Computed values

According to r²SCAN+rVV10, C49 ZrSi2(001) on top of hexagonal BaAgP(10-12) (remark: this method failed a lab check: work of separation) has a work of separation W_sep of 1.36 J m⁻².
At the r²SCAN+rVV10 level, fcc Cu(100) on top of tetragonal SnF4(001) (remark: this method failed a lab check: work of separation) shows a work of separation W_sep of 0.605 J m⁻².
According to r2SCAN, Cu27Ag13 [P1] has a B0 of 135 GPa.
According to r²SCAN+rVV10, I4/m Nb21S8(110) on Pnnm Pd2B(010), fit 2 has a work of separation W_sep of 4.11 J m⁻², a closest atomic contact across the interface of 2.23 Å and a Φ(Nb21S8) − Φ(Pd2B) of -1.02 eV.
At the r²SCAN+rVV10 with HSE06 band edges level, a fcc Pd(111) contact on cubic CuI(110) (remark: this method failed a lab check: a barrier's change between two metals on one substrate) shows an n-type barrier height of 1.86 eV and a p-type barrier height of 0.694 eV.
At the r²SCAN+rVV10 level, Zr3Ti2CuBi3(11-20) surface [P6_3/mcm] shows a work function Φ of 3.96 eV.
According to r²SCAN+rVV10, Fm-3m Al(111) on I4/mcm Pt3Ge(101) has a work of separation W_sep of 3.68 J m⁻², a closest atomic contact across the interface of 2.47 Å and a Φ(Al) − Φ(Pt3Ge) of -1.38 eV.
At the HSE06 with r²SCAN's spin-orbit shift level, WSe2/PtS2 bilayer shows a calculated bandgap of PtS2 of 2.62 eV and a calculated bandgap of WSe2 of 1.72 eV.
According to r²SCAN+rVV10, rhombohedral NaErS2(0001) on top of X1-La2SiO5(100) has a work of separation W_sep of 1.25 J m⁻², a closest atomic contact across the interface of 2.36 Å and a potential step due to the interface dipole of -0.622 eV.
At the r²SCAN+rVV10 with HSE06 band edges level, the α-CdP2(100)/cubic BeSe(110) heterojunction shows a valence band offset of CdP2 with respect to BeSe of 0.563 eV and a conduction band offset of CdP2 with respect to BeSe of -0.656 eV.
According to r²SCAN+rVV10, tetragonal ZrO2(100) on top of cubic Ge(111), lattice match 2 has a work of separation W_sep of 1.02 J m⁻², a closest atomic contact across the interface of 1.83 Å and a potential step due to the interface dipole of -2.09 eV.
At the r²SCAN+rVV10 with HSE06 band edges level, the orthorhombic Na2PtO2(001)/perovskite YScO3(001) heterojunction, lattice match 2 shows a valence band offset of Na2PtO2 with respect to YScO3 of 0.992 eV and a conduction band offset of Na2PtO2 with respect to YScO3 of -2.12 eV.
According to r²SCAN+rVV10, chalcopyrite AgGaTe2(101) on top of cubic Mg2Ge(110) has a work of separation W_sep of 0.848 J m⁻², a closest atomic contact across the interface of 2.61 Å and a potential step due to the interface dipole of 0.501 eV.
According to r²SCAN+rVV10, hexagonal TaB2(10-11) on top of monoclinic Ba2ZnO3(001) has a closest atomic contact across the interface of 1.92 Å and a potential step due to the interface dipole of 2.09 eV.
According to r²SCAN+rVV10, MAX-phase Ti2AlN(0001) on top of cubic AlAs(111)A has a closest atomic contact across the interface of 2.58 Å and a potential step due to the interface dipole of 1.10 eV.
According to r²SCAN+rVV10 with HSE06 band edges, the tetragonal BaWO4(001)/cubic BaSnO3(100) heterojunction has a valence band offset of BaWO4 with respect to BaSnO3 of -1.14 eV and a conduction band offset of BaWO4 with respect to BaSnO3 of 2.49 eV.
At the r²SCAN+rVV10 level, orthorhombic BaI2(101) on top of cubic In2O3(110) shows a work of separation W_sep of 0.698 J m⁻², a closest atomic contact across the interface of 2.57 Å and a potential step due to the interface dipole of 0.282 eV.
According to r²SCAN+rVV10 with HSE06 band edges, the β-Zr2N2S(0001)/zircon-type TaBO4(100) heterojunction has a valence band offset of Zr2N2S with respect to TaBO4 of 2.54 eV and a conduction band offset of Zr2N2S with respect to TaBO4 of -1.32 eV.
At the r²SCAN+rVV10 level, P-4m2 Ga2AsP(100) [zincblende (110)] on I-42d CuGaSe2(110) shows a work of separation W_sep of 1.56 J m⁻², a closest atomic contact across the interface of 2.21 Å and a potential step due to the interface dipole of -0.0373 eV.
According to r²SCAN+rVV10 with HSE06 band edges, the TiO2(100) [P4_2/mnm]/orthorhombic MgB4(100) heterojunction, lattice match 2 has a valence band offset of TiO2 with respect to MgB4 of -3.47 eV and a conduction band offset of TiO2 with respect to MgB4 of -0.773 eV.
According to r²SCAN+rVV10 with HSE06 band edges, SrFI/arsenene bilayer has a conduction band offset of SrFI with respect to arsenene of 1.75 eV.
According to r²SCAN+rVV10, R3m MoS2(0001) on C2/m BaBiO3(20-1) has a work of separation W_sep of 0.291 J m⁻², a closest atomic contact across the interface of 3.17 Å and a potential step due to the interface dipole of 1.17 eV.
At the r²SCAN+rVV10 with HSE06 band edges level, SrFI/phosphorene bilayer (remark: this method failed a lab check: barrier for holes) shows a valence band offset of phosphorene with respect to SrFI of 1.83 eV.
According to r²SCAN+rVV10, monoclinic MgV2O6(001) on top of tetragonal Ga2AsP(100) [zincblende (110)] has a work of separation W_sep of 0.481 J m⁻², a closest atomic contact across the interface of 1.97 Å and a potential step due to the interface dipole of -0.0120 eV.
At the r²SCAN+rVV10 level, tetragonal Cu2WS4(001) on top of orthorhombic Bi2SiO5(100) shows a work of separation W_sep of 0.358 J m⁻², a closest atomic contact across the interface of 3.04 Å and a potential step due to the interface dipole of -0.671 eV.
At the HSE06 level, NaLa2(CO3)3F [P-6m2] shows a calculated band gap of 6.01 eV.
At the r²SCAN+rVV10 level, tetragonal NbPd3(112) on top of orthorhombic KO(111) shows a closest atomic contact across the interface of 3.05 Å and a potential step due to the interface dipole of 2.88 eV.
At the r2SCAN level, NaCl-type PaN shows a density of 13.46 g/cm³, an energy above the convex hull of competing phases of -160 meV per atom, an E_coh per atom of 7.37 eV/atom and a DOS at the Fermi level of 0.55 per eV per atom.
According to r²SCAN+rVV10, the interface between Ta(110) and NaCl(001) (rock salt structure) (remark: this method failed a lab check: a work of adhesion's change between two substrates) has a work of separation W_sep of 0.380 J m⁻², a work of adhesion (lesser of the work of separation and twice the metal surface energy) of 0.381 J m⁻² and a Young's contact angle of 150 degrees.
According to r²SCAN+rVV10, I4/mmm Sr2TiO4(110) on Pnma MgB4(001) has a work of separation W_sep of 1.71 J m⁻², a closest atomic contact across the interface of 1.42 Å and a potential step due to the interface dipole of -1.19 eV.
At the r²SCAN+rVV10 with HSE06 band edges level, a trigonal HfTe2(0001) contact on hexagonal ZnS(0001)A (remark: this method failed a lab check: a barrier's change between two metals on one substrate) shows an n-type barrier height of 1.24 eV and a p-type barrier height of 2.20 eV.
At the r²SCAN+rVV10 with HSE06 band edges level, the InSe(0001) [P6_3/mmc]/tetragonal AlGaAs2(100) [zincblende (110)] heterojunction shows a valence band offset of InSe with respect to AlGaAs2 of -0.263 eV and a conduction band offset of InSe with respect to AlGaAs2 of -0.891 eV.